Simulation summary

Calculations on yttrium gold telluride (YAuTe) in #216 with r2SCAN+rVV10 yield an E_form of -0.96 eV/atom.
With r2SCAN+rVV10, we obtain for gallium zirconium selenide (GaZrSe) in #139 a volume of 19.1 Å³/atom.
With PET-MAD, on a structure that it relaxed and DFT didn't, we obtain for the (0001) surface plane of Zr-Au-Ga compound ZrAuGa in #187 a H adsorption energy from a machine-learned potential (structure relaxed with the same potential) of -0.39 eV.
Calculations on Zr4NbTe4 in I4/m with r2SCAN yield a net magnetic moment μ of 0.00 μB/atom.
Calculations on the (211) surface plane of CsCl-type TiTc with PBE yield a surface energy per unit area of 2.64 J/m².
With r2SCAN+rVV10, we obtain for Ag2ZrCl6 in P-31m a crystal density of 3.82 g cm⁻³ and a cohesive energy (E_coh) of 3.73 eV/atom.
Calculations on CsTlGe2Cl6 in #146 with HSE06 yield a computed energy gap of 3.75 eV.
With HSE (33% exact exchange) with Kumagai-Oba correction, we obtain for GaSb, doped with 10^18.83 cm⁻³ Zn, grown at 400 °C with anion share 0.6 and 10^−1 bar of hydrogen, annealed at 400 °C an acceptor ionization energy of 0.0106 eV.
With r2SCAN, we obtain for the (011) surface plane of Sr-Pd-Tl compound Sr2Pd2Tl in #71 a surface energy per unit area of 0.66 J/m².
With PBE, we obtain for V5Pt in P-3m1 a net magnetic moment μ of 0.00 μB/atom.
With the study of a defect (r2SCAN, against HSE06's band edges, with one trapped carrier's self-interaction removed), we obtain for substitutional Li on the Be site in zinc beryllium sulfide (ZnBeS2) in #115 a defect formation energy (DFE) with E_F at the center of the band gap, under defect-favoring growth conditions of -0.50 eV.
Calculations on the (001) surface of BaOs2P2 in I4/mmm (another cut) with r2SCAN yield a surface energy per unit area of 1.02 J/m².
Calculations on barium magnesium fluoride (BaMg2F6) in #12 with r2SCAN yield a volume of 15.2 Å³/atom.
Calculations on the (110) surface plane of cobalt rhodium oxide (CoRhO3) in #33 (NM calculation) with r2SCAN (remark: may be polar) yield a surface energy per unit area of 2.32 J/m².
With PBEsol, we obtain for Si: the Si(001) surface with 1 C, 2 F and 1 H added, and 1 Si removed, structure d996ce an energy change from the start of -4.36 eV.
With r2SCAN, we obtain for BaAlGeH in #156 a crystal density of 4.59 g cm⁻³, a formation energy with respect to competing phases of -92 meV/atom and a cohesive energy (E_coh) of 3.60 eV/atom.